Computed values

With vdW-DF2, we obtain for PH₃/Ni(100), clean surface (associative (non-dissociative) adsorption at 1.04 nm⁻²) (remark: at best metastable, as a reacted form is lower in r2SCAN+rVV10) a length of the shortest adsorbate-to-surface P-Ni bond of 2.19 angstrom.